Computed values

At the r²SCAN level, Nb3W5 (P-4m2, No. 115) (lattice parameters set to W5Mo3 values) shows a mean nearest-neighbour distance of 2.591 Å and an average first-shell bond length around the Nb site of 2.861 Å.
According to r²SCAN, Ir5Pt (Cmmm, No. 65) (+2% equibiaxial strain in (001)) has a calculated VBM–CBM gap of 0.00 eV.
At the DFT-LDA level, GeNbRh (F-43m, No. 216) shows a formation enthalpy of -0.60 eV per atom.
According to SevenNet-0 (machine-learned potential), Ge5SiSn4 (Cm, No. 8) has a V/N of 28.2 Å^3/atom.
At the r²SCAN level, manganese disilicide (MnSi2) (I4/mcm, No. 140) shows a V/N of 12.3 Å^3/atom.
According to r²SCAN+SOC, Ga2Mg3Rh (Immm, No. 71) has a V/N of 17.8 Å^3/atom.
According to HSE, AgH3NBr (P21/m) has a calculated VBM–CBM gap of 3.62 eV.
According to HSE, As2Ga3N (P3m1, No. 156) (at a pressure of 1.5 GPa) has a DOS within ~0.2 eV of EF of 0.064 states/eV per atom.
According to GGA-PBEsol, CsRbLi4F6 (Cmmm) (remark: without LO-TO splitting) has a highest-frequency Γ mode without LO–TO splitting of 442 cm⁻¹.
At the r²SCAN level, TiTaSi2 (P2/m) (on the lattice of TiTaAl2) shows a mean nearest-neighbour distance of 2.829 Å and a ⟨d⟩ from the Si site to its 12 NNs of 2.875 Å.
According to AM05, CoCuRhTa (F-43m, No. 216) has a V/N of 13.0 Å^3/atom.
According to PBEsol+SOC, InNdO (P4/nmm, No. 129) has a calculated VBM–CBM gap of 0.00 eV.
According to DFT-LDA, Al2BaSe2Te2 (Cccm, No. 66) (uniaxial strain ε = +2% along [100]) has a calculated VBM–CBM gap of 1.95 eV.
According to OFR2, AlGaIn3Sb5 (R3m, No. 160) has a calculated VBM–CBM gap of 0.00 eV.
At the GGA-PBEsol level, AgBa2 (I4/mcm, No. 140) (lattice parameters set to Ca2Ag values) shows a DOS within ~0.2 eV of EF of 1.131 states/eV per atom, a Drude plasma energy ħω_p averaged over directions of 3.383 eV, an in-plane Drude plasma frequency of 3.378 eV, an intraband plasma energy for polarisation parallel to the c axis of 3.394 eV, a product of resistivity and electron mean free path, averaged over directions of 16.68 10⁻¹⁶ Ω m² and a (ρλ)_ab of 16.47 10⁻¹⁶ Ω m².
According to PET-MAD-S 1.6 (machine-learned potential), GaIn3N3Sb (Pm, No. 6) (remark: without LO-TO splitting) has a highest-frequency Γ mode without LO–TO splitting of 629 cm⁻¹.